First-principles data

* TmRh₃C in Pm-3m: r2SCAN L* value 79, a* coordinate in CIELAB color space -6, b* (CIELAB color) 1, chroma C* 6
* Ti₂NbNi₂ in P4/mbm: r2SCAN L* value 80, a* coordinate in CIELAB color space 2, b* (CIELAB color) 1, chroma C* 2
* Ni7B3 in P63mc: r2SCAN L* value 78, a* coordinate in CIELAB color space 2, b* (CIELAB color) 7, chroma C* 7
* Ho₂Ti₃Si₄ in P4₁2₁2: r2SCAN L* value 74, a* coordinate in CIELAB color space -1, b* (CIELAB color) 3, chroma C* 3
* ScRu₄Sn₃ in I4/mmm: r2SCAN L* value 74, a* coordinate in CIELAB color space 0.00, b* (CIELAB color) 4, chroma C* 4
* SrLa₂Si₆ in P6/mmm: r2SCAN L* value 81, a* coordinate in CIELAB color space 0.00, b* (CIELAB color) 10, chroma C* 10
* MgPd₃ in Pmmn: r2SCAN L* value 80, a* coordinate in CIELAB color space -1, b* (CIELAB color) 3, chroma C* 3
* ScCd₃ in P6₃/mmc: r2SCAN L* value 78, a* coordinate in CIELAB color space 1, b* (CIELAB color) 6, chroma C* 6
* Mg₂ScHf₃N₆ in C2/m: r2SCAN L* value 43, a* coordinate in CIELAB color space -4, b* (CIELAB color) -17, chroma C* 17
* AgAuSn2Se4 in Fmm2: r²SCAN+rVV10 L* value 63, a* coordinate in CIELAB color space 2, b* (CIELAB color) 1, chroma C* 3
* MgAl₂ in Fd-3m: r2SCAN L* value 94, a* coordinate in CIELAB color space -1, b* (CIELAB color) 0.00, chroma C* 1
* Ni₂As₃ in R-3c: r2SCAN L* value 82, a* coordinate in CIELAB color space -1, b* (CIELAB color) 1, chroma C* 1
* Ba₂Mg₄Ga₃Al in P-4m2: r2SCAN L* value 76, a* coordinate in CIELAB color space -1, b* (CIELAB color) -2, chroma C* 2
* GaHf₄S₈ in F-43m: r2SCAN L* value 45, a* coordinate in CIELAB color space 1, b* (CIELAB color) -21, chroma C* 21
* Sr₂Mg₆Au₃ in P-62m: r2SCAN L* value 91, a* coordinate in CIELAB color space 2, b* (CIELAB color) 2, chroma C* 3
* chromium dioxide in Pnma: r²SCAN+U L* value 40, a* coordinate in CIELAB color space 18, b* (CIELAB color) -5, chroma C* 18
* CaRuPdSi₂ in I-4m2: r2SCAN L* value 75, a* coordinate in CIELAB color space 6, b* (CIELAB color) 4, chroma C* 7
* ε-niobium mononitride: r2SCAN L* value 76, a* coordinate in CIELAB color space -5, b* (CIELAB color) 6, chroma C* 8
* Y₆Mg₂₃As in Fm-3m: r2SCAN L* value 85, a* coordinate in CIELAB color space 1, b* (CIELAB color) -3, chroma C* 3
* Ca₃Ag₂Sn₃ in Cmcm: r2SCAN L* value 78, a* coordinate in CIELAB color space -4, b* (CIELAB color) 1, chroma C* 4
* CrPdAl₂ in P4/mmm: r2SCAN L* value 74, a* coordinate in CIELAB color space 3, b* (CIELAB color) -2, chroma C* 4
* La₂PtSn₂ in C2/m: r2SCAN L* value 75, a* coordinate in CIELAB color space 0.00, b* (CIELAB color) 2, chroma C* 2
* Y₈PtGe₃Te₄ in R-3m: r²SCAN+rVV10 L* value 65, a* coordinate in CIELAB color space 5, b* (CIELAB color) 0.00, chroma C* 5
* ThCu₂Ge₂ in I4/mmm: r2SCAN L* value 78, a* coordinate in CIELAB color space -1, b* (CIELAB color) 0.00, chroma C* 1